Simulation summary

Task: estimate the r2SCAN+rVV10 result for monoclinic (P21/c) HfO2 with Ca on 3.12% of the cation sites and W on 3.12% of the cation sites (stress-free, one quasi-random Hf30CaWO64 cell).
Answer: mean net Bader charge of Ca 1.57 e, mean net Bader charge of Hf 2.72 e, mean net Bader charge of W 3.14 e and mean net Bader charge of O -1.35 e

Q: What does r2SCAN+rVV10 give for polar orthorhombic (Pca21) HfO$_2$ with Ca on 6.25% of the cation sites and compensating vacancies on 3.12% of the O sites (Hf$_{30}$Ca$_2$O$_{62}$ SQS supercell, one configuration, matched to the polar phase's (111) plane at -2% biaxial strain, own lowest-energy orientation)?
A: The mean net Bader charge of Ca is 1.57 e, the mean net Bader charge of Hf is 2.72 e and the mean net Bader charge of O is -1.36 e.